DFT results

crystal  case  method  remark  result
low-density amorphous InGaZnO4 (5.24 g/cm³)  O atom (bonded to 1 In and 2 Ga; 2.38 Å from the defect) at an O vacancy holding one H (charge +1; as H on metal; the missing O was bonded to 2 In, 1 Ga and 1 Zn; nearest metals Ga at 1.8 Å, Zn at 2.0 Å, In at 2.5 Å, In at 3.1 Å and In at 3.7 Å)  LAK on r2SCAN geometries  such values missed their lab check; a learned potential made the glass  ¹⁷O quadrupolar coupling constant C_Q 3.93 MHz
amorphous multicomponent oxide with In, Ga and Zn cations in a mole ratio of 2:1:1  O atom (bonded to 2 In and 2 Ga; 3.92 Å from the defect) at an O vacancy holding one H (charge -1; as H on metal; the missing O was bonded to 3 In and 1 Zn; nearest metals Ga at 1.6 Å, In at 1.7 Å, In at 2.4 Å, Zn at 3.0 Å and In at 3.6 Å)  r2SCAN  such values missed their lab check; a learned potential made the glass; metals trap two of the electrons, and in HSE06 such forms are almost never as stable as charge +1  ¹⁷O quadrupolar coupling constant C_Q -2.61 MHz; quadrupole asymmetry parameter η 0.53